With PW91, we obtain for tetragonal WHfO5 (space group No. 107) (remark: doubtful) a mean electron effective mass of 0.44 m_e.